InVTi in No. 107 by RPA@PBEsol (remark: doubtful: it includes the strain energy of another functional's geometry) => energy relative to the composition-weighted average of V2In and Ti2In in their I4/mmm forms 40.25 meV per atom